Simulation summary

HSE06 predicts that polar orthorhombic (Pca21) Hf0.5Zr0.5O2 with Ca on 3.12% of the cation sites, compensating vacancies on 1.56% of the O sites and uncompensated vacancies on 1.56% of the O sites (stress-free, one quasi-random Zr16Hf15CaO62 cell, single domain, axis 1 the long one and 3 along the polarization as counted from fluorite) (remark: not checked against measurements) has a piezoelectric stress coefficient e33 of -0.86 C m⁻², a piezoelectric stress coefficient e31 of -1.16 C m⁻², a piezoelectric stress coefficient e32 of -1.14 C m⁻², a piezoelectric stress coefficient e15 of -0.03 C m⁻² and a piezoelectric stress coefficient e24 of 0.73 C m⁻².